{"compound": "BN", "system": "recoiling B atom, hexagonal BN structure, bonded to 3 N, 192-atom cell at 0 K, at r2SCAN+rVV10's lattice, kicked along [-0.54 -0.46 1 0.4], 43° from pointing at a bonded neighbour, on a line that passes 0.8 Å from the B atom 5.0 Å ahead, one trajectory after a recoil of 32.6 eV", "method": "r2SCAN molecular dynamics", "remark": "there may be one vacancy fewer", "number of B lattice sites left unoccupied": 1, "number of N lattice sites left unoccupied": 1}